Within r2SCAN+U, NiPuF6 (R-3) is found to have a shear modulus of 19.8 GPa, a Young's modulus of 45.8 GPa, a Poisson ratio of 0.15, a density of 5.94 g/cm³, a hydrostatic bulk modulus of 17.7 GPa and a universal anisotropy index of 3.7.

Within r2SCAN meta-GGA, Cs2ThU3O12 (R-3m, rhombohedral) is found to have a formation energy of -3.26 eV/atom.